{"formula": "non-crystalline O0.7143Ta0.2857", "case": "substitutional Sc on the Ta site", "xc": "HSE", "remark": "this method missed its lab check; a learned potential made the glass", "standard deviation over sites of the vertical level above valence band (charge -1 to -2) [eV]": 0.09}
{"formula": "non-crystalline O0.6Y0.4", "case": "substitutional Gd on the Y site", "xc": "HSE", "remark": "this method missed its lab check; a learned potential made the glass", "standard deviation over sites of the vertical level above valence band (charge +1 to 0) [eV]": 0.03}
{"formula": "non-crystalline O0.6Al0.4", "case": "F interstitial", "xc": "HSE", "remark": "this method missed its lab check; a learned potential made the glass", "standard deviation over sites of the vertical level above valence band (charge 0 to -1) [eV]": 0.58}
{"formula": "non-crystalline O0.6Sr0.2Ti0.2", "case": "substitutional Ba on the Sr site", "xc": "HSE", "remark": "this method missed its lab check; a learned potential made the glass", "standard deviation over sites of the vertical level above valence band (charge +1 to 0) [eV]": 0.19}